Relaxed structures from a DFT study of the gas-phase insertion Sn(CH3)4 + SiHCl → Sn(SiHClCH3)(CH3)3

They can include metastable forms and fragments. Learned potentials proposed many of the starting structures.

A free molecule (4 C, 1 Cl, 13 H, 1 Si and 1 Sn atoms, singlet), relaxed in ωB97X-D3(BJ):
20
pbc="F F F"
Sn 0.026 0.336 -0.611
C -1.149 0.339 -2.393
H -0.944 -0.557 -2.997
H -0.919 1.229 -2.998
H -2.22 0.353 -2.142
C 2.097 0.215 -1.133
H 2.374 1.071 -1.767
H 2.308 -0.711 -1.689
H 2.729 0.232 -0.233
C -0.312 2.158 0.452
H 0.336 2.219 1.339
H -1.36 2.219 0.782
H -0.097 3.022 -0.195
C 0.147 -1.585 2.553
H 1.227 -1.767 2.428
H 0.016 -0.615 3.057
H -0.266 -2.372 3.202
Si -0.695 -1.577 0.888
H -0.564 -2.916 0.254
Cl -2.734 -1.293 1.203
